DFT results

[r2SCAN+rVV10] K3Cu8Te2S4 in C2/m, anion: S: ΔE_rxn for hydrolytic decomposition yielding H2S = 0.38 eV per H₂O
[r2SCAN+rVV10] NaLiAs2S4 in P1, anion: S: ΔE_rxn for hydrolytic decomposition yielding H2S = 0.02 eV per H₂O